Computed values

Compound & Symmetry & Method & Result \\
\hline
iron gallium boride (Fe$_2$GaB$_2$) & I4$_1$/amd, no. 141 & DFT-r2SCAN & largest atomic moment 1.56 μB; magnetisation 0.77 T; size of the spin polarisation at Fermi level 85 %; lead of parallel spins over the best other order 46.2 meV per magnetic atom \\
W$_2$SiO$_6$ & P2$_1$, no. 4 & DFT-r2SCAN & density 8.05 g/cm³; energy above competing phases 109 meV/atom; cohesive energy 6.48 eV/atom; states at Fermi level 0.09 per eV per atom \\